Simulation summary

When Sb4Sn3Ge5 in #3 is calculated with DFT-PBE, the density of states within about 0.4 eV of the Fermi energy is 0.484 states/eV per atom.
When Bi4S3Te3 in #8 is calculated with optB86b-vdW, the electron effective mass m* is 0.29 m₀.
When a neutral In-on-Zr antisite (site 1 of 2) in ScInZr2N4 in R3m (32-atom cell) is calculated with DFT-r2SCAN, the mean radial shift ⟨Δr⟩ of the defect's first neighbours (negative if inward) is -0.003 angstrom and the largest displacement magnitude among host-lattice atoms is 0.037 angstrom.
When neutral Zn on the Mg site (site 1 of 2) in Mg3ZnO4 in #12 (32-atom cell) is calculated with DFT-PBEsol, the computed max. energy gap near E_F is 2.916 eV and the computed gap between the highest occupied and lowest unoccupied levels is 2.916 eV.
We ran PET-MAD-S 1.6+D3(BJ) (machine-learned potential) on a freestanding sheet of Ga2TeSe in #164 (2 layers) and found that its cleavage energy is 0.30 J m⁻².
When BaSrZr2O6 in #225 is calculated with DFT-r2SCAN, the E_f is -3.62 eV/atom.
When a Sb atom occupying a Hg lattice site in HgAlInS2Se2 in #5 (1 in 5) is calculated with DFT-PBE, the unit cell dimension a is 8.308 angstrom, the lattice parameter b is 11.13 angstrom, the c is 5.763 angstrom, the average distance from the impurity site to the 4 nearest atoms is 2.753 angstrom and the per-atom volume change ΔV/V_0 is 1.929 %.
When the WMo6(100) surface in #12 (9.0 Å film) is calculated with DFT-r2SCAN (remark: doubtful: it includes the strain energy of another functional's geometry), the surface energy per unit area is 3.16 J m⁻².
We ran DFT-r2SCAN on Ge substituting for Si in HfVSi in P4/nmm (1 in 8) and found that its energy of substitution is 0.25 eV.
We ran PET-MAD-S 1.6+D3(BJ) (machine-learned potential) on TaNb3P4 in #5 and found that its E_f is -1.13 eV/atom.
We ran revPBE on Ti4AlCN2 in #156 and found that its density of states within about 0.4 eV of the Fermi energy is 0.346 states/eV per atom.
We ran DFT-PBEsol on the (11-20) surface of In2GaN2As in P3m1 (7.2 Å film) and found that its computed smallest direct gap is 0.387 eV.
We ran DFT-PBE on the MnNbO4(100) surface in #119 (3.9 Å film) and found that its electron affinity χ is 5.52 eV.
We ran HSE06@PBE on a neutral missing O atom in MgZnO2 in #166 (28-atom cell) and found that its computed max. energy gap near E_F is 3.365 eV and its computed gap between the highest occupied and lowest unoccupied levels is 3.365 eV. In the lab, Mg0.5Zn0.5O (alloy) shows a band gap of 4.5 eV (film, metastable solid solution).
When a neutral O vacancy (next to 3 La, 3 Lu and 6 O) in La2Y2Lu2O9 in P3m1 (45-atom cell, from the pure elements) is calculated with DFT-PBE, the defect formation enthalpy ΔH_f is 6.08 eV.
We ran vdW-DF2 on Sr2TiNbO6 in #87 and found that its density of states within about 0.4 eV of the Fermi energy is 0.217 states/eV per atom.
When AgIn in #12 is calculated with DFT-r2SCAN, the shortest interatomic contact is 2.864 angstrom.
When GeSi7 in P3m1 is calculated with DFT-r2SCAN, the unit cell dimension a is 3.857 angstrom and the c is 12.66 angstrom.
We ran DFT-PBE on the NbGeSb(100) surface in #129 (9.2 Å film) (remark: doubtful: it includes the strain energy of another functional's geometry) and found that its surface energy per unit area is 1.43 J m⁻².
When a sheet of 1T-HfS2 in P-3m1 (1 layer) is calculated with DFT-r2SCAN (remark: doubtful: it includes the strain energy of another functional's geometry), the E_f is -1.82 eV/atom.
When the ZrPtSi2(100) surface in #31 (8.1 Å film) is calculated with DFT-PBEsol, the work function φ is 4.21 eV.
We ran PET-MAD-S 1.6 (machine-learned potential) on the TiHfCN(11-20) surface in #160 (4.7 Å film) and found that its surface energy per unit area is 3.71 J m⁻².
When SrZrO2 in R3m is calculated with MACE-MPA-0 (machine-learned potential), the atomic volume is 18.1 Å3/atom.
We ran AM05 on Mg2Zn2SnSiO8 in #44 and found that its electron effective mass m* is 0.27 m₀.